DFT results

| Compound | Symmetry | Case | Method | Result | measured |
|---|---|---|---|---|---|
| BC8 C | - | - | PBE0 | calculated bandgap 4.3 eV | C (diamond, Fd-3m): band gap = 5.5 eV (300 K) |
| monoclinic ordered Si0.5Ge0.5 | Cm, monoclinic | +2.4% uniaxial strain along [010], other dimensions held | LDA | harmonic mean of the directional hole effective masses 0.148 m_0 | - |
| In3GaP4 | P-43m | - | PBEsol | electron effective mass 0.06 m_0 | - |
| hexagonal TaNbCN | P-6, hexagonal | -2% uniaxial strain along [0001] | PET-OMat-S (machine-learned potential) | strain-induced change in total energy 8.715 meV atom⁻¹; uniaxial tensile stress (negative in compression) -11.51 GPa | - |